Calculated properties

| Compound | Symmetry | Case | Theory | Lattice parameter a [Å] | Lattice parameter b [Å] | Unit-cell edge length c [Å] | Doped-site bond distance d_avg, averaged over the 10 nearest neighbours [Å] | Lattice volume change on a per-atom basis [%] |
|---|---|---|---|---|---|---|---|---|
| Cs2ZnS2 | No. 72 | Ba_Cs defect, 1 in 12 | r2SCAN meta-GGA | 7.224 | 13.78 | 6.388 | 3.532 | -1.688 |